Computed values

## S₂O₂Cl₅ in P1, No. 1
r2SCAN+D4 results
ρ_calc: 1.99 g/cm3
decomposition energy (negative if stable): 129 meV atom⁻¹

## Rb₂CoBr₄ in P2₁/m, No. 11
r2SCAN+U results
maximum magnetic moment on an individual atom: 2.59 μ_B
magnetization: 0.00 T
energy advantage of parallel spin alignment over the best alternative arrangement: -1 meV per magnetic atom

## K₂TcBr₆ in Fm3̄m, No. 225
r2SCAN results
magnetic moment: 0.00 μB per atom

## lithium holmium fluoride in P4/nbm, No. 125
r2SCAN+rVV10 results
volume per atom: 11.3 Å³ per atom